First-principles data

Task: estimate the RPBE ΔSCF on r2SCAN+rVV10 geometries result for an S atom (bonded to H and C, and to 2 Ru of the surface) of intact adsorbed MeSH on RuAl(110) (clean surface) (coverage 1.00 per nm²) (remark: not checked against measurements; at best metastable, as a reacted form is lower).
Answer: core-level S 2p3/2 binding-energy shift (relative to S bonded to H and C in gaseous MeSH, after adding the adsorbate-free surface's work function) -0.68 eV

Q: What does RPBE give for the Σ35 (513)[11-2] symmetric tilt grain boundary in bcc Ta (remark: not checked against measurements; may depend on the cell's size)?
A: The W$_{sep}$ (work of separation) is 3.47 J m-2.